the (001) B1 cadmium(II) oxide surface (7.1 Å slab) was studied in DFT-PBEsol, where its DOS within ~0.2 eV of EF equals 0.162 states/eV per atom.
Within DFT-HSE06, the (110) PdNiCu4 surface (P4/mmm) (9.4 Å slab) (remark: doubtful) is found to have a DOS within ~0.2 eV of EF of 0.243 states/eV per atom.
The (001) surface of Ir5Al6 (Immm) (6.3 Å film) was studied in DFT-r2SCAN, where its DOS within ~0.2 eV of EF equals 0.343 states/eV per atom.
Within TASK, the (110) Au4Ag5 surface (I4/mmm) (18.3 Å slab) is found to have a DOS within ~0.2 eV of EF of 0.228 states/eV per atom.
Within BEEF-vdW, ZrPo (P6_3/mmc) is found to have a DOS within ~0.2 eV of EF of 0.375 states/eV per atom.
Within DFT-r2SCAN, the (001) Ni3Ge4 surface (C2/m) (9.3 Å slab) is found to have a DOS within ~0.2 eV of EF of 0.507 states/eV per atom.
the (10-10) La3In2Ge surface (P-3m1) (18.6 Å slab) was studied in vdW-DF3-opt1, where its DOS within ~0.2 eV of EF equals 0.864 states/eV per atom.
Within r2SCAN+SOC, Sc6Te2Se (C2/m) is found to have a DOS within ~0.2 eV of EF of 0.718 states/eV per atom.
Within DFT-r2SCAN, HoIn3 (Pm-3m) (remark: doubtful: the average over energy may be far from the value at the Fermi level itself, and can even change the other way) is found to have a DOS within ~0.2 eV of EF of 1.397 states/eV per atom.
Within DFT-PBEsol, the (100) Ti2NbZn surface (I4/mmm) (3.9 Å slab) is found to have a DOS within ~0.2 eV of EF of 1.317 states/eV per atom.
A thin film exposing the (110) face of WTiO4 (t_film ≈ 7 Å, surface ∥ parent {100}_tet, Te replacing the outermost O) was studied in DFT-PBEsol, where its DOS within ~0.2 eV of EF equals 0.332 states/eV per atom.
Within DFT-HSE06, the (110) SrLa2 surface (I4/mmm) (7.9 Å slab) is found to have a DOS within ~0.2 eV of EF of 1.075 states/eV per atom.
An atomically thin sheet of TaSnPtS6 (Cm) (2-layer) was studied in DFT (LDA), where its DOS within ~0.2 eV of EF equals 0.395 states/eV per atom.
Within SCAN+rVV10, MoAl2 (Cmcm) is found to have a DOS within ~0.2 eV of EF of 0.268 states/eV per atom.
the (001) ZrNiSi2 surface (Cmcm) (7.6 Å slab) was studied in BEEF-vdW, where its DOS within ~0.2 eV of EF equals 0.503 states/eV per atom.
Within r2SCAN+SOC, the (110) Mg3PtAu2 surface (P4/mmm) (6.7 Å slab) is found to have a DOS within ~0.2 eV of EF of 0.314 states/eV per atom.
Within DFT-r2SCAN, the (11-20) Ti3Cu4Al2 surface (P-3m1) (4.2 Å slab) is found to have a DOS within ~0.2 eV of EF of 0.610 states/eV per atom, an electron spin polarization in an energy window around EF of -2.57 % and a maximum local spin moment of 0.962 μB.
the (0001) D024 ZrPt3 surface (P6_3/mmc) (6.9 Å slab) was studied in DFT-r2SCAN, where its DOS within ~0.2 eV of EF equals 0.588 states/eV per atom.
the (100) NpRu2Si2 surface (I4/mmm) (6.2 Å slab) was studied in DFT-PBEsol, where its DOS within ~0.2 eV of EF equals 1.978 states/eV per atom and its electron spin polarization in an energy window around EF equals 72.82 %.
La2PdCuGe2 (P-6m2) was studied in DFT (LDA), where its DOS within ~0.2 eV of EF equals 0.601 states/eV per atom.
The (100) surface of Nb2In5 (P4/mbm) (15.0 Å film) was studied in DFT (LDA), where its DOS within ~0.2 eV of EF equals 0.684 states/eV per atom.
the (110) Sc5FeZn4 surface (P4/mmm) (4.6 Å slab) was studied in DFT-r2SCAN, where its DOS within ~0.2 eV of EF equals 1.143 states/eV per atom.
Within WC, the (100) Co2PdSi2 surface (P4/mbm) (9.9 Å slab) is found to have a DOS within ~0.2 eV of EF of 0.693 states/eV per atom.
Within DFT-r2SCAN, the (110) ZrTiPd surface (I4mm) (11.2 Å slab) is found to have a DOS within ~0.2 eV of EF of 0.905 states/eV per atom.
Sc3BiTe2 (I4/mmm) was studied in r2SCAN+SOC, where its DOS within ~0.2 eV of EF equals 0.639 states/eV per atom.
Within DFT-PBEsol, the (001) surface of IrNi (I41/amd) (5.6 Å film) is found to have a DOS within ~0.2 eV of EF of 1.794 states/eV per atom.
Within r2SCAN+rVV10, the (10-10) surface of ZnIr2Sn2 (P-3m1) (11.3 Å film) is found to have a DOS within ~0.2 eV of EF of 0.427 states/eV per atom.
The (001) surface of B19 MoRh (Pmma) (4.8 Å film) was studied in DFT-PBEsol, where its DOS within ~0.2 eV of EF equals 1.241 states/eV per atom.
A (100) film of InSnBi (about 9 Å thick) was studied in DFT-PBEsol (remark: doubtful), where its DOS within ~0.2 eV of EF equals 0.503 states/eV per atom.
Within DFT-r2SCAN, the (10-10) Ti2AlN surface (P6_3/mmc) (7.7 Å slab) is found to have a DOS within ~0.2 eV of EF of 0.748 states/eV per atom.
the (010) AuZn5 surface (P2_1/m) (4.0 Å slab) was studied in DFT-r2SCAN, where its DOS within ~0.2 eV of EF equals 0.417 states/eV per atom.
The (110) surface of RhCo4Al5 (P4/mmm) (8.1 Å film) was studied in DFT-PBEsol, where its DOS within ~0.2 eV of EF equals 0.669 states/eV per atom.